GGA-PBEsol gives SnGeO4 in Cmmm, No. 65 (remark: doubtful) an average electronic part of the relative permittivity of 4.648.
GGA-PBE predicts that B3 magnesium telluride has an average electronic part of the relative permittivity of 5.554, a polarization-averaged long-wavelength refractive index of 2.357 and a birefringence (ne − no) of 0.000.